Calculated properties

DFT (r2SCAN) gives rhombohedral BaCa₂(AsO₄)₂ (space group R3̄, no. 148) a shear elastic modulus of 37.6 GPa, a Young's modulus E of 98.7 GPa, a Poisson ratio of 0.31, a mass density of 4.68 g/cc, an inverse volume compressibility of 88.1 GPa and a universal anisotropy index A^U of 1.5.